cubic AlNi (Pm3̄m), under equibiaxial tensile strain in the (100) plane, relaxed along the normal by GGA-PBEsol (remark: not checked against measurements; in r2SCAN an instability sets in before the peak) → theoretical biaxial strength at the first true-stress peak 29.7 GPa, nominal equibiaxial strain at the stress maximum 24 %
protonolysis reaction MoCl₄ + HN(CH₃)₂ → Mo(N(CH₃)₂)Cl₃ + HCl in the gas phase by ωB97X-D3(BJ) → length of the first reactant's molybdenum–chlorine bond undergoing reaction 2.22 angstrom, Mayer bond order (MBO) of the reactive Mo–Cl bond in the first reactant 1.12, net charge on the Mo atom in reactant 1 by Hirshfeld partitioning 0.61 e, H–N bond length (reacting bond, second reactant) 1.01 angstrom, Mayer bond order of the reacting H-N bond in the second reactant 0.98
indium gallium oxide (amorphous, 1 In per 5 Ga), Ga atom (neighbours O at 1.77, 1.83 and 1.93 Å; H at 1.75 Å; nearest metal Ga at 3.14 Å; 1.75 Å from the defect) with the most spin in its sphere at an O vacancy holding two H (charge +1; as H2; the missing O was bonded to 1 In and 2 Ga; nearest metals Ga at 1.9 Å, Ga at 2.2 Å, In at 2.4 Å, Ga at 3.3 Å and Ga at 3.6 Å) by LAK on r2SCAN geometries (remark: not checked against measurements; a learned potential made the glass; the isotropic part lacks core polarization; this form is never the stable one in HSE06) → isotropic ⁶⁹Ga hyperfine interaction A_iso 1350 MHz, ⁶⁹Ga principal HFCC (smallest in magnitude) 1277 MHz, principal value of A(⁶⁹Ga) with the second-largest magnitude 1279 MHz, ⁶⁹Ga hyperfine principal value (largest in magnitude) 1493 MHz
tetragonal P42/nmc HfO₂ with Gd and Ta substituting 3.12% and 3.12% of the cations, respectively, unstressed, disorder represented by a single Hf₃₀GdTaO₆₄ quasirandom cell by r2SCAN+rVV10 (remark: the atoms moved further after the cell was relaxed, which leaves some stress) → effective coordination of O atoms 3.2, mean interatomic distance from O to its bonded neighbors 2.129 angstrom
gas-phase ion-pair formation e⁻ + In(EtCp)Me → InMe⁺ + EtCp⁻ + e⁻ by ωB97M-V//ωB97X-D3(BJ) (remark: not checked against measurements) → minimum energy thermochemically required for the reaction at 0 K 6.83 eV
hydroxyl-terminated α-Al₂O₃(0001) at a bridging OH coverage of 15.3 nm⁻², N atom (in C9H24HfN3; bonded to 2 C and Hf; one of 3 alike) of the adsorbed product of the step O-H* + Hf(NEtMe)4 → O-Hf(NEtMe)3* + HNEtMe, surface concentration Γ = 0.73 nm⁻² by PBEsol ΔSCF on r2SCAN+rVV10 geometries (remark: not checked against measurements; the product may have lower forms) → N 1s binding energy shift vs. N bound to 2 C and Hf in gaseous TEMAH -1.53 eV
polar orthorhombic (Pca21) ZrO2 with La on 3.12% of the cation sites, Gd on 3.12% of the cation sites and compensating vacancies on 1.56% of the O sites, stress-free, one quasi-random Zr30LaGdO63 cell by r²SCAN (remark: not checked against measurements) → direction-averaged optical permittivity 4.98
AlHMe2 adsorbed on Ir(111), with a quarter layer of O in fcc hollows (2×2), coverage 0.98 per nm², reacted: split into AlCH3 (on Ir and O), H (on Ir) and CH3 (on O), 1 Al-H and 1 Al-C bonds opened by r2SCAN+rVV10 → Bader charge of the adsorbate, summed over its original atoms 1.99 e, adsorbate-induced work-function shift, Δφ -0.73 eV
pristine ruthenium (0001) substrate, C atom (bonded to 2 O, and to 3 Ru of the surface) of intact adsorbed CO2, surface concentration Γ = 0.99 nm⁻² by PBEsol ΔSCF on r2SCAN+rVV10 geometries → C 1s core-level binding energy relative to EF (calibrated against one experimental peak) 286.29 eV
gas-phase dissociative electron attachment e⁻ + Rh(EtCp) → Rh⁻ + EtCp by PBE0-D3(BJ)//ωB97X-D3(BJ) (remark: not checked against measurements; an atom's spin-orbit lowering may be too small) → minimum energy thermochemically required for the reaction at 0 K 2.09 eV
F/IrSi(011), Si-terminated, axes b < a < c, lateral cell area: 1.57 nm² by rev-vdW-DF2 (remark: the surface itself rearranges; at best metastable in rev-vdW-DF2; may be far too high, as forms that rebuild the surface were set aside) → surface work function at 12.7 adsorbates/nm² 6.92 eV, average Bader charge per adsorbate at a coverage of 12.7 nm⁻² -0.82 e
amorphous SiO2 with 4.1 OH per nm², reaction O-H* + Ru(acac)3 → O-Ru(acac)2* + Hacac (Ru(acac)3 = tris(acetylacetonato)ruthenium) at a full inhibitor layer of bis(dimethylamino)dimethylsilane (bound by SiMe2(NMe2)2 + H* → SiC4H12N* + C2H7N; 2.1 per nm²), less one molecule per cell,, 1.45 nm² cell by r2SCAN+rVV10 (remark: not checked against measurements; one patch of a glass that a learned potential made; the reference layer relaxed to a lower form; the slab has a lower form) → transition-state energy relative to the separated reactants 0.12 eV, reaction barrier from the adsorbed state 1.33 eV, ΔE, separated reactants → adsorbed products -0.45 eV, E(separated products) − E(separated reactants) 0.73 eV